First-principles data

r2SCAN meta-GGA predicts that a Bi atom occupying a Ge lattice site (Bi_Ge) in Cu₂GeS₃ (space group Imm2) (1 in 5) has a lattice constant a of 3.832 Å, a lattice constant b of 11.14 Å, a lattice constant c of 5.299 Å, a mean distance from the doped site to its 4 nearest neighbours of 2.661 Å and a change in volume per atom of 3.024 %.
r2SCAN meta-GGA predicts that In₈Sn (space group I4/mmm) has a volume of 26.5 Å³/atom.
DFT-LDA gives the (010) Rb₂AgCl₇ surface (space group C2/m) (10.3 Å film) an electron affinity of 6.25 eV.
r2SCAN meta-GGA gives Zr substituting for Hf (site 2 of 3) in Hf5TiC2N4 (space group C2/m) (10% Zr) a density of states within about 0.4 eV of the Fermi level of 0.273 states/eV per atom.
r2SCAN meta-GGA gives a Cr atom occupying an In lattice site (Cr_In) in chalcopyrite AgInSe₂ (space group I4̄2d) (1 in 8) a substitution energy of 0.97 eV.
optB88-vdW gives the (100) CoPdP surface (space group P4/nmm) (3.6 Å film) (remark: doubtful) a density of states within about 0.2 eV of the Fermi level of 0.694 states/eV per atom.
DFT (PBEsol) gives a (100) film of Na3CrO4 (about 10 Å thick (on the ordered crystal's own axes), with S for the outermost O) a net magnetic moment of 0.12 μB/atom.
DFT-LDA predicts that Sc substituting for La in La2NiGa8 (space group Cmmm) (1 in 6) (remark: doubtful: it includes the strain energy of another functional's geometry) has a substitution energy of -0.05 eV.
optPBE-vdW gives the (112̄0) Mg₂Pd₃Sn₂ surface (space group R3m) (4.5 Å film) a density of states within about 0.2 eV of the Fermi level of 0.515 states/eV per atom.
r2SCAN+D3(BJ) gives a sheet of Y₂O₂BrI (space group P4mm) (2 layers) a mean electron effective mass of 2.56 m_e.
PET-OMat-S (machine-learned potential) gives a Sn atom occupying a Cu lattice site (Sn_Cu) in stannite Cu₂ZnGeSe₄ (space group I4̄2m) (1 in 8) a substitution energy of 1.33 eV.
HSE06 hybrid DFT gives CaSnO3 (space group Cmcm) a formation energy of -2.26 eV/atom.